Simulation summary

The helium interstitial in alpha-alumina (in the lowest-energy configuration along its migration path) was studied in DFT-HSE06 (remark: not checked against measurements), where its algebraically smallest eigenvalue of Pij, the elastic dipole tensor, in the 0 charge state (positive if the crystal expands) equals 4.5 eV, its middle principal value of the elastic dipole tensor Pij at q = 0 (positive = expands the crystal) equals 4.5 eV and its largest eigenvalue of the defect force-dipole tensor at charge 0 (positive when the defect expands the lattice) equals 5.5 eV.

SiHCl3 adsorbed on the bare (111) facet of Ir (coverage 0.98 per nm², reacted: split into SiCl2 (on Ir), H (on Ir) and Cl (on Ir), 1 Si-H and 1 Si-Cl bonds opened) was studied in rev-vdW-DF2 (remark: the same calculation in r2SCAN+rVV10 missed its lab check; other products may be lower), where its ΔE_ads, reactive, from the gas phase (exothermic < 0) equals -2.38 eV.

Within r2SCAN+rVV10, tetrakis(dimethylamido)hafnium adsorbed on a full inhibitor layer of acetylacetone (enol) (bound by Hacac → C5H7O2* + ½ H2; 3.3 per nm²), less one molecule per cell, on bare Mo(110) (1.54 nm² cell) (remark: not checked against measurements) is found to have an E_ads of the molecule (negative = bound) of -0.83 eV.

Within DFT-PBEsol, the band of the bend of OH bonded to two Hf (the 2nd highest in wavenumber of 3 such; one mode per cell) at the reacting site after the step O-H* + MoO2Cl2 → O-MoO2Cl* + HCl on hydroxylated monoclinic HfO2(-111), with 2.3 terminal OH and 2.3 bridging OH per nm² (1.3 nm² cell) (remark: such values missed their lab check in r2SCAN+rVV10; the product may have lower forms) is found to have a ν̃_harm of 886 cm-1.

B-decorated Σ5 (310)[001] symmetric tilt GB in face-centred cubic Rh (boundary loaded with 1.09 solute atoms per nm²) was studied in RPBE (remark: the same calculation in r2SCAN missed its lab check), where its energy change on moving the solute from its most stable bulk Rh site to the most stable segregation site (negative if bound) equals -0.92 eV.

the gas-phase dissociation TiF4(OMe2) → TiF3(OMe2) + F was studied in B2GP-PLYP-D3(BJ)//ωB97X-D3(BJ) (remark: not checked against measurements), where its BDE(0 K) equals 5.41 eV.

Within HSE06 (relaxed in HSE06), O2 as a molecular interstitial in an amorphous oxide with cation composition In:Zn = 1:2 (mean over positions adjacent to cavities, electron chemical potential at the CBM, measured from O2 gas) (remark: a learned potential made the glass; not checked against measurements, and a related check on crystals missed; without dispersion) is found to have an E_f (q = 0) of 1.33 eV, an E_f (q = -1) of 0.59 eV and an E_f (q = -2) of 0.21 eV.

the bcc Ta(110) / Si-terminated fluorite CoSi2(111) junction (bottom-to-top order, 8:5 surface-cell match, maximum strain 0.8%, 25° twist between close-packed rows of successive crystals) was studied in PBEsol + Landauer transport (remark: the same calculation in r2SCAN missed its lab check on sharp joins of pure metals; an idealized interface), where its specific resistance equals 1.35 fΩ m², its 1 − T̄ for electrons incident from the lower Ta (T̄ = mean transmission probability) equals 74.3 %, its mean electron reflection probability for incidence from the upper CoSi2 equals 46.4 % and its ballistic Landauer conductance per unit area equals 0.4481 ×10¹⁵ S/m².